rev-vdW-DF2 run on bare Ru(0001) surface, band of the up-and-down vibration of H bonded to three Ru (mixed with the in-plane vibration of H bonded to three Ru; one mode per cell) at the reacting site before the step SiH3* → SiH2* + H* (earlier: SiH4 dissociates at its bond to H), cell area 1.0 nm² (remark: such values missed their lab check in r2SCAN+rVV10; other bonds also changed, which the equation doesn't show) finished: harmonic wavenumber = 1248 cm-1
HSE06 run on bixbyite yttrium sesquioxide, vacancy–N complex (VY–NO), q = -3, S = 1/2, 6-fold coordinated Y site with a mean O–Y distance of 2.28 Å, approximate C1 symmetry finished: net spin on all the N atoms = 0.91 electrons, net spin on all the O atoms = 0.08 electrons, net spin on all the Y atoms = 0.02 electrons
PBEsol on r2SCAN geometries run on amorphous SiO2 between W(110) electrodes with 1.8 more O per nm², interstitial O (3.6 Å into the electrode from the electrode's outer plane; nearest its centre are O at 0.0 Å, W at 2.0 Å and W at 2.0 Å) in a stack (remark: atoms' shifts narrowly missed their lab check; one small model of the interface; the stack has a lower, rebuilt form) finished: initial-state W 4f binding-energy shift caused by the defect (one atom 2.0 Å from the defect's centre, the 3rd highest in value of 3 sorts there) = -0.04 eV, initial-state W 4f binding-energy shift caused by the defect (one atom 2.0 Å from the defect's centre, the 2nd highest in value of 3 sorts there) = 0.04 eV, initial-state W 4f binding-energy shift caused by the defect (mean over 2 atoms 2.0 Å from the defect's centre, the highest in value of 3 sorts there) = 0.27 eV, initial-state W 4f binding-energy shift caused by the defect (one atom 2.6 Å from the defect's centre) = 0.13 eV, initial-state W 4f binding-energy shift caused by the defect (one atom 2.7 Å from the defect's centre) = 0.07 eV, initial-state W 4f binding-energy shift caused by the defect (one atom 3.2 Å from the defect's centre) = -0.02 eV
HSE06 on r2SCAN geometries run on amorphous indium gallium zinc oxide with an atomic ratio of In:Ga:Zn = 1:3:2, Zn atom (bonded to 4 O; 2.52 Å from the defect) at an O vacancy holding two H (charge +2; as one H on metal and a hydroxyl; the missing O was bonded to 2 Ga and 2 Zn; nearest metals Zn at 1.5 Å, Ga at 1.9 Å, Zn at 2.2 Å, Ga at 2.3 Å and Ga at 3.3 Å) (remark: such values missed their lab check; a learned potential made the glass) finished: quadrupole coupling C_Q of ⁶⁷Zn = 15.3 MHz